Simulation summary

## Pd₂LaMgGe₂ (space group No. 164)
SevenNet-l3i5 (machine-learned potential) results
G_Hill: 23.51 GPa
polycrystalline Young's modulus (Hill): 64.82 GPa
elastic stiffness c11: 147.0 GPa
elastic stiffness c12: 79.24 GPa
elastic stiffness c13: 60.53 GPa
elastic stiffness c33: 117.8 GPa

## PdFeZr₂ (space group No. 123)
PET-OMat-S (machine-learned potential) results
remark: doubtful: it relaxed to a cell whose proportions differ from the given one's by over 8%
K_0: 126 GPa

## tetragonal AlPt₃ (space group No. 127), zinc-for-aluminum substitution, 25% Zn
r2SCAN+SOC results
N(E) within ~0.4 eV of E_F: 0.583 states/eV per atom

## Sn₂Ga₃FeSc₃ (space group No. 189), neutral antisite iron on the tin sublattice, 27-atom cell, from the pure elements
PBEsol results
formation enthalpy: 1.9 eV

## SnHfSr₂O₆ (space group No. 14), neutral strontium vacancy, 40-atom cell
r2SCAN results
net spin magnetisation per cell: 2 μ_B
highest spin magnetic moment among all atomic sites: 0.180 μ_B

## Cd₂Na₂RbCsO₄ (space group No. 5)
AM05 results
theoretical VBM–CBM gap: 1.4 eV

## In₆Ag₃Ba₂ (space group No. 157), neutral indium vacancy (4-fold site), 33-atom cell
HISS results
N(E) within ~0.4 eV of E_F: 0.423 states/eV per atom

## In4Ga2P3As3 (space group Pm), neutral Ga-on-In antisite (site 1 of 4), 24-atom cell, from the pure elements
r2SCAN results
formation enthalpy: -0.2 eV